Calculated properties

| Compound | System | Method | Remark | Result |
|---|---|---|---|---|
| low-density non-crystalline InGaZnO4 (mass density 5.24 g/cm³) | H atom (of a hydroxyl; nearest O at 0.967 and 2.33 Å; its O has Zn at 1.96 Å (which has 4 O), Zn at 2.01 Å (4 O)) at interstitial H (charge -1; as a hydroxyl; nearest metals Zn at 2.4 Å, Zn at 2.4 Å, Ga at 2.7 Å, In at 3.0 Å and Zn at 3.4 Å) | r²SCAN | such values missed their lab check, which had only other elements; a learned potential made the glass; metals trap two of the electrons, and in HSE06 such forms are almost never as stable as charge +1; includes a lasting rearrangement of the glass | C_Q(²H) 0.300 MHz; quadrupolar asymmetry parameter ηQ 0.03 |
| reaction 2 Ru(EtCp)2(g) + 3 SiH2Cl2(g) → Ru2Si3(s) + 4 cyclo[C(CHCH3)CHCHCHCH](g) + 2 H2(g) + 6 HCl(g) | - | ωB97M(2) with measured sublimation enthalpies and rev-vdW-DF2's formation energy of the solid | the same calculation in ωB97M-V missed its lab check | change in enthalpy on reaction, ΔH, at 298 K 7.63 eV |